r²SCAN run on hexagonal Ba3Nb6Si4O26 [P-62m] finished: band gap pressure coefficient = 49.4 meV/GPa, calculated band-gap deformation potential dE_g/d ln V = -5.02 eV, calculated dE_g^dir/d ln V = -4.76 eV, bulk modulus −V(∂P/∂V) = 102 GPa
r²SCAN+U run on AlCrMoO6 [P42nm] finished: band gap pressure coefficient = -10.6 meV/GPa, calculated band-gap deformation potential dE_g/d ln V = 2.40 eV, calculated dE_g^dir/d ln V = 2.39 eV, log-log slope of magnetic moment versus volume = 0.21, bulk modulus −V(∂P/∂V) = 228 GPa